Computed values

r²SCAN + Boltzmann transport with a constant mean free path predicts that the Y-Pt compound YPt2 in Fd-3m, cubic (cell and coordinates from the r²SCAN meta-GGA) (remark: not checked against measurements) has an orbital magnetoresistance with the field perpendicular to the current (three-axis average, field × mean free path = 100 T nm) of 1.4 %, an orbital magnetoresistance with the field perpendicular to the current (three-axis average, field × mean free path = 1000 T nm) of 53 %, a longitudinal orbital MR ratio [ρ(B) − ρ(0)]/ρ(0) at Bℓ = 100 T nm, three-axis mean of 0.43 % and a longitudinal orbital MR ratio [ρ(B) − ρ(0)]/ρ(0) at Bℓ = 1000 T nm, three-axis mean of 9.4 %.

ωB97M(2)//PBE0-D3(BJ) gives the gas-phase reaction VCl4 + NH3 → VCl3(NH2) + HCl (remark: not checked against measurements; the barrier from the reactants' complex may be much higher) a single-step enthalpy of the transition state relative to separated reactants at 298 K of 77.2 kJ mol⁻¹.

r²SCAN+rVV10 gives the tetragonal P42/nmc phase of HfO2 with Si on 3.12% of the cation sublattice and charge-uncompensated vacancies on 3.12% of the O sublattice (relaxed lattice parameters and positions (zero stress), one Hf31SiO62 SQS, no configurational averaging) (remark: not checked against measurements; the cell is held, and may deform if free) an average ion-clamped dielectric constant ε∞ of 5.03.

r2SCAN predicts that tetragonal Hf0.5Zr0.5O2:Y,W (P42/nmc, 12.5% Y and 6.25% W relative to all cations) (relaxed lattice parameters and positions (zero stress), one Hf13Zr13Y4W2O64 SQS, no configurational averaging) (remark: the same calculation in r2SCAN+rVV10 missed its lab check; the tetragonal cell is distorted, and is tetragonal only on average) has a mean strain-clamped static permittivity, electronic plus ionic of 38.3, a smallest principal component of the clamped static dielectric tensor of 21.0, a middle principal static relative permittivity at fixed strain of 37.9 and a largest principal static dielectric constant at fixed strain of 56.0.

r2SCAN predicts that an excess carbon atom in a-Ru50Ta50 (in one cell, at the most stable site, with nearby atoms Ru 2.11, Ta 2.13, Ru 2.15, Ta 2.15, Ta 2.19, Ta 2.26 Å away) (remark: a learned potential made the glass) has a lowest of the three local vibrational mode (LVM) frequencies of C in the frozen host of 516 cm⁻¹, a vibrational wavenumber of C in the frozen host (intermediate of three modes) of 627 cm⁻¹ and a highest of the three C vibrational frequencies with host atoms fixed of 641 cm⁻¹.

harmonic transition-state theory on RPBE//rev-vdW-DF2 predicts that Si2Cl6* → SiCl2SiCl3* + Cl* on Si-precovered Ni/Si-terminated NiSi(111) (2.6 Si/nm²) (supercell area of 1.16 nm²) has a lg(k_rev/s⁻¹) at 300 °C, site-normalised, unit coverages of -1.8 and a log10 of the reactive sticking coefficient at 300 °C of -15.3.

scalar-relativistic r²SCAN gives the isolated neutral Kr–Rb diatomic system (lowest of the calculated electronic states) a HOMO eigenvalue at an interatomic distance of 2.2 Å of -2.31 eV, a HOMO eigenvalue at an interatomic distance of 2.4 Å of -2.29 eV, a HOMO eigenvalue at an interatomic distance of 2.6 Å of -2.29 eV, a HOMO eigenvalue at an interatomic distance of 2.8 Å of -2.29 eV, a HOMO eigenvalue at an interatomic distance of 3 Å of -2.31 eV and a HOMO eigenvalue at an interatomic distance of 3.25 Å of -2.33 eV.

HISS predicts that the Cl dopant at the O site of amorphous In-Ga-O with cation ratio In:Ga = 2:1 (at the oxygen site bound to gallium at 1.86 and 1.94 Å and to indium at 2.26 Å before defect formation) (remark: a learned potential made the glass; not checked against measurements; one site in one model) has a V_O filling energy per ½Cl2 (charge 0 vacant, +1 occupied, εF at the CBM, negative if energy is released) of -2.70 eV and a V_O filling energy per ½Cl2 (charge +2 vacant, +1 occupied, εF at the CBM, negative if energy is released) of -1.47 eV.

HSE06 predicts that P at an interstitial site (P_i) in ZnO (zinc oxide) (remark: a lower state may be missing; a less sure level; may be too deep; the host's gap may be too narrow; the guest may have taken a host atom's site; this method missed its lab check) has a (+4/+1) CTL above the VBM of 2.28 eV and a (+4/+1) CTL below the CBM of 0.26 eV.

r²SCAN+rVV10 predicts that the band of the Al-N stretch of NH bonded to Al and Hf (mixed with the motion of the slab's own bonds; one mode per cell) at the reacting site after the step N-H* + Hf(NEtMe)4 → N-Hf(NEtMe)3* + HNEtMe on AlN(10-10) with NH2 and H coadsorbed one per site on all first-layer Al and N atoms respectively (0.9 nm² surface cell) (remark: the product may have lower forms) has an average length of the stretching bonds of 1.815 Å.

transition-state theory on rev-vdW-DF2//r²SCAN+rVV10 predicts that the reaction [C5HF6O2]* + RuO4 → [C5HF6O2]O2RuO2* at a full inhibitor layer of hexafluoroacetylacetone (enol) (bound by Hhfac → C5HO2F6* + ½ H2; 2.5 per nm²) on bare (0001) face of ruthenium (cell footprint 1.57 nm², gas pressure set to 10 Pa) (remark: not checked against measurements; with estimated vibrations) has a log10 of the surface reaction rate constant relative to the adsorbed state, k in s⁻¹, T = 250 °C of 1.7.

r²SCAN-D4/SMD//B3LYP-D4 predicts that the aqueous cleavage of the B-N bond of B(NH2)(OH)-NHB(NH2)2 (a cluster model of boron nitride) by HF with H3O⁺ (with 3 extra water molecules treated explicitly, 1 mol L⁻¹ preassembled etchant, via an associative pathway) (remark: this method missed its lab check) has a Gibbs free energy of the reactant complex relative to the separated reactants at 25 °C of -25.0 kJ mol⁻¹, a Gibbs free energy of the first transition state (B-F bond formation) relative to the separated reactants at 25 °C of -17.2 kJ mol⁻¹, a relative Gibbs energy of intermediate 1 (adduct, 25 °C, separated reactants = 0) of -68.9 kJ mol⁻¹, a ΔG(TS2, 3 H transfers) vs. separated reactants at 25 °C of -35.3 kJ mol⁻¹, a ΔG(separated reactants → adduct Int2) at 25 °C of -81.1 kJ mol⁻¹ and a Gibbs free energy of the product complex relative to the separated reactants at 25 °C of -100.0 kJ mol⁻¹.

transition-state theory on rev-vdW-DF2//r²SCAN+rVV10 gives the ligand transfer F* + BBr3 → Br* + BFBr2, which hands Br to a top Hf atom (originally bonded to 5 F and 3 O) on fluorinated monoclinic HfO2(-111), with 18.3 F per nm² (1.31 nm² cell) (remark: r2SCAN+rVV10 missed its lab check on barriers; a lower path may exist; a surface atom is also pulled from its site; the starting site has a lower form; the surface is metastable, as it has a lower form) a log10 of the rate per vacant site in s⁻¹ for barrier crossing from the gas phase, 1 Torr and 150 °C of -4.7, a log10 of the rate per vacant site in s⁻¹ for barrier crossing from the gas phase, 1 Torr and 250 °C of -3.6, a log10 of the rate per vacant site in s⁻¹ for barrier crossing from the gas phase, 1 Torr and 350 °C of -2.9, a log10 of the rate constant (s⁻¹) from the adsorbed state at 150 °C of 3.5, a log10 of the rate constant (s⁻¹) from the adsorbed state at 250 °C of 5.2 and a log10 of the rate constant (s⁻¹) from the adsorbed state at 350 °C of 6.3.

RPBE//rev-vdW-DF2 predicts that SiCl2N(CH3)2* → SiClN(CH3)2* + Cl* on the Si-terminated NbSi2(10-12) surface (remark: not checked against measurements) has a reaction energy relative to isolated adsorbed species, without coadsorbate interactions of -0.16 eV.

r²SCAN+rVV10 gives wurtzite GaN with Mg on 4.17% of the cation sites and Nb on 2.08% of the cation sites (stress-free, one quasi-random Ga45Mg2NbN48 cell, uniform polarization reversal through the layered hexagonal structure) a mean anion displacement relative to the cations of 1.270 Å and an effective anion charge averaged over the switching path of -2.97 e.

transition-state theory on CCSD(T)//PBE0-D3(BJ) predicts that the gas-phase reaction AsH2(NHtBu) → AsH2(NH2) + Me2C=CH2 (remark: not checked against measurements) has a log10 of the high-pressure-limit rate constant in s⁻¹ at 200 °C of -17.7, a log10 of the high-pressure-limit rate constant in s⁻¹ at 300 °C of -12.2 and a log10 of the high-pressure-limit rate constant in s⁻¹ at 400 °C of -8.4.

ωB97M-V//ωB97X-D3(BJ) predicts that the gas-phase dissociative ionization e⁻ + FSO3H → SO2F + OH⁺ + 2 e⁻ (parent molecule: fluorosulfonic acid) (remark: not checked against measurements) has a reaction threshold energy from thermochemistry at 0 K of 16.88 eV.

PBEsol gives layered hexagonal AlN doped with 8.33 cat% Gd, held flat (0% biaxial strain relative to the wurtzite phase's (0001) plane, one Al44Gd4N48 SQS cell) (remark: not checked against measurements) a total energy difference with respect to the wurtzite-phase film of 383.7 meV per formula unit.

r²SCAN on r²SCAN+rVV10 geometries predicts that a Cl atom (in Cl2MoO; bonded to Mo; accepting an H bond from O; one of 2 alike) of the adsorbed product of the step O-H* + O-MoOCl3* → (O)2MoOCl2* + HCl (earlier: MoOCl4 binds at O-H and loses Cl as HCl) on amorphous SiO2 with a surface OH density of 4.1 nm⁻² (adsorbate coverage of 0.69 per nm²) (remark: one small patch, and a learned potential made the glass; the surface is metastable, as it has a lower form; the product may have lower forms) has an initial-state Bader charge of Cl (no core hole) of -0.54 e, a Bader atomic charge q(Cl) in the core-hole final state, hole charge counted of 0.08 e, a Bader electron gain ΔN of the adsorbate in response to core ionization (overestimates the transferred charge) of 0.24 and a range of initial-state Cl 2p3/2 core-level shifts among like atoms (max − min) of 0.17 eV.

rev-vdW-DF2 gives one S atom filling a single Ru vacancy 4.3 Å beneath the Al-terminated (100) facet of RuAl a vertical position of S above the clean surface's outermost atoms of -4.65 Å, a S displacement from the ideal lattice site of 0.56 Å, a shortest S–Al distance of 2.32 Å, a shortest S–Ru distance of 2.54 Å, a q_Bader(S) of -1.15 e and a Δr_max (host atoms) of 0.29 Å.

r²SCAN on HSE06 geometries gives Zn on the Ga site (Zn_Ga) in InGaZnO4 (indium gallium zinc oxide) in P2/m, monoclinic (Ga and Zn ordered in rows, charge +1, spin 1, about Cs symmetry, nucleus: In with 6 O at 2.16 to 2.23 Å, 4.68 Å from the atom with the most spin) (remark: a mean over unlike nuclei or directions; the isotropic part lacks core polarization) an isotropic hyperfine coupling constant a_iso for ¹¹⁵In of -36.2 MHz and a ¹¹⁵In anisotropic HF coupling A_aniso (A∥ = A_iso + 2A_aniso) of 0.28 MHz.

optB88-vdW//rev-vdW-DF2 predicts that the reaction CCCHCHCC* → CHCHCC* + C2* on Mo(321) (remark: not checked against measurements) has a reaction energy relative to isolated adsorbed species, without coadsorbate interactions of -0.38 eV.

HSE06 on r²SCAN geometries gives an Al atom inserted into amorphous LaAlO3 (defect charge +1, EF at mid-gap, mean over cells (lowest-energy site in each)) (remark: not checked against measurements; a learned potential made the glass) a solution energy (atomic Al reference) of -3.82 eV.

PBE0-D3(BJ)//ωB97X-D3(BJ) gives the gas-phase dissociation SOF3 → SF3 + O (remark: not checked against measurements) a ΔE_diss(0 K) of 4.01 eV.